{"compound": "Si dangling bond backed by two Si and one O near the SiO2/Si0.75Ge0.25(001) interface, with the Si0.75Ge0.25 strained to Si", "system": "0.7 Å into the Si0.75Ge0.25 from interface 2, total charge 0, reaction: Si• + H2O → Si-OH + H", "method": "RPBE", "remark": "one path at one site in one model; the released atom ends up bonded, not free; not checked against measurements", "energy of the initial state relative to the neutral dangling bond alone and H2O in the gas [eV]": 1.54, "energy of the transition state relative to the neutral dangling bond alone and H2O in the gas [eV]": 1.60, "energy of the final state relative to the neutral dangling bond alone and H2O in the gas [eV]": 0.55}
{"compound": "an isolated pair of neutral H and Pt atoms", "system": "lowest electronic state found, relative to the separate atoms", "method": "scalar-relativistic MP2", "remark": "not checked against measurements", "interaction energy (0.3 Å apart) [eV]": 516.8, "interaction energy (0.35 Å apart) [eV]": 355.3, "interaction energy (0.4 Å apart) [eV]": 250.9}
{"compound": "alpha-quartz SiO2", "space_group": "P3221", "system": "As on Si's site next to B on Si's site, charge +1, spin 1/2, about C1 symmetry, nucleus: O with 2 Si at 1.61 to 1.63 Å, 2.63 Å from the atom with the most spin", "method": "HSE06", "remark": "HSE06, which gave the structure, may spread the hole too far", "net p spin on the atom (in its PAW sphere) [electrons]": 0.029}
{"compound": "interstitial B at the (101) twin boundary in C54 TiSi2", "system": "one solute atom per 0.80 nm², with a the shortest axis and c the longest", "method": "r2SCAN", "remark": "not checked against measurements; the host has moments that may be an artifact", "Rice-Wang change in the work of separation per solute atom (negative if embrittling) (solute at its most stable site on either fracture surface) [eV]": -1.34, "change in the work of separation per area (solute at its most stable site on either fracture surface) [J/m²]": -0.27, "free-surface segregation energy from an interstitial site in bulk TiSi2 (negative if bound) (solute at its most stable site on either fracture surface) [eV]": -1.12}
{"compound": "CHCHCHC(CH)CHC adsorbed on Rh(111) already carrying 4.0 CO adsorbates per square nanometre", "system": "1.01 nm² cell", "method": "optB88-vdW//rev-vdW-DF2", "remark": "the same calculation in rev-vdW-DF2 missed its lab check on clean surfaces", "formation energy (against CH4(g) and H2(g)) [eV]": 6.74, "change in adsorption energy from the clean surface (positive if weaker) [eV]": -0.13}
{"compound": "orthorhombic Pca2₁ ZrO2", "system": "(101) film at 0% biaxial strain, single domain, axis 1 the long one and 3 along the polarization as counted from fluorite", "method": "r2SCAN+rVV10", "remark": "not checked against measurements", "piezoelectric constant d33,f of a clamped film (along its normal) [pm/V]": -4.14}
{"compound": "Ir(111) with one fcc-bound O atom per four top-layer Ir atoms (2×2 periodicity)", "system": "I atom (in HfI3; bonded to Hf) of reacted HfI4 (split into HfI3 (on Ir and O) and I (on Ir)), coverage 0.98 per nm²", "method": "r2SCAN ΔSCF on r2SCAN+rVV10 geometries", "remark": "its lab check passed, but had no case like this; other products may be lower; a charge-transfer final state, so the main line may lie higher", "core-level I 3d5/2 binding energy (from the Fermi level, calibrated to one measured line) [eV]": 618.73}
{"compound": "the reaction SiH2I2* → SiH2I* + I* on Mo(111)", "method": "RPBE//rev-vdW-DF2", "remark": "it probably has a faster way to split; no saddle, as the path falls straight to the products; a reactant or product has no intact minimum; further bonds break past the saddle", "energy of the proposed path's top above the adsorbed reactant [eV]": 0.05, "energy of the proposed path's top relative to the gas-phase reactant [eV]": -0.15}
{"compound": "fifth intermediate in the aqueous cleavage of the Si-N bond of Si(NH2)3-NHSi(NH2)3 (a cluster model of silicon nitride) by HF with H3O⁺", "system": "3 further explicit waters, etchant at 1 mol/L, its parts already together, associative path; at this point: adduct", "method": "ωB97M-V/SMD//B3LYP-D4", "Si-N Wiberg bond order (bond to the leaving group)": 0.66, "intrinsic atomic orbital charge on the central Si [e]": 1.78, "intrinsic atomic orbital charge on the leaving N [e]": -1.19}
{"compound": "gas-phase dissociative ionization e⁻ + SiMe3F → SiMe3⁺ + F + 2 e⁻", "method": "CCSD(T)//ωB97X-D3(BJ)", "remark": "not checked against measurements", "thermochemical threshold energy at 0 K [eV]": 13.15}
{"compound": "Ge(100)-(2×1)-H phase with all dimers doubly occupied as H–Ge–Ge–H", "system": "band of the C-H stretch of CH2 bonded to C and N (the higher in wavenumber of 2 such; one mode per cell) at the reacting site after the step Ge-H* + Hf(NEtMe)4 → Ge-Hf(NEtMe)3* + HNEtMe, 1.3 nm² cell", "method": "rev-vdW-DF2", "remark": "not checked against measurements; the product may have lower forms", "infrared intensity (per cell, field normal to the surface) [km/mol]": 0.1}
{"compound": "adsorbed MoO(OH) on β-phase Mo2N(001) with a mixed Mo–N termination", "method": "rev-vdW-DF2", "remark": "this method missed its lab check", "formation energy (against Mo(s), H2O(g) and H2(g)) [eV]": -2.01}
{"compound": "surface-chlorinated (-111)-oriented monoclinic HfO2 carrying 2.3 terminally bound and 6.9 bridge-bonded Cl per nm²", "system": "reaction Cl* + SiMe3(NMe2) → NMe2* + SiMe3Cl (SiMe3(NMe2) = (dimethylamino)trimethylsilane), 1.31 nm² cell", "method": "r2SCAN+rVV10", "remark": "not checked against measurements; includes the strain of a crowded layer", "reaction energy (from the separated reactants to the adsorbed products) [eV]": 0.17, "reaction energy (from the separated reactants to the separated products) [eV]": 0.55, "desorption energy of the gaseous product [eV]": 0.38}
{"compound": "[ZnCl4]2− in water", "system": "tetrahedral, singlet", "method": "B3LYP-D4/C-PCM with no outer waters", "highest harmonic wavenumber [cm-1]": 257}
{"compound": "a shorted capacitor of polar (Pca21) Hf0.5Zr0.5O2 (001) between W(110) electrodes", "system": "8 cation planes thick, ordered alloy, bcc W strained to fit the film, abrupt single-domain model, polarization counted from cubic fluorite, with 1/6 O removed for each outermost cation at its top interface, polarized toward the top interface", "method": "r2SCAN+rVV10", "remark": "the same calculation in HSE06 missed its lab check", "electron barrier (interface that the polarization points away from) [eV]": 1.61, "electron barrier (interface that the polarization points toward) [eV]": 1.76, "hole barrier (interface that the polarization points away from) [eV]": 3.01, "hole barrier (interface that the polarization points toward) [eV]": 2.86}
{"compound": "o-HfO2:Si (Pca2₁, 6.25% of cations) with the dopants filling successive neighbouring cation planes stacked along [010]", "system": "stress-free, Hf30Si2O64 cell, single domain, axis 1 the long one and 3 along the polarization as counted from fluorite", "method": "r2SCAN", "remark": "not checked against measurements; the polar phase is strongly distorted; linear only in small strains", "piezoelectric constant e33 [C/m²]": -1.26, "piezoelectric constant e31 [C/m²]": -1.86, "piezoelectric constant e32 [C/m²]": -0.76, "piezoelectric constant e15 [C/m²]": -0.20, "piezoelectric constant e24 [C/m²]": 1.04}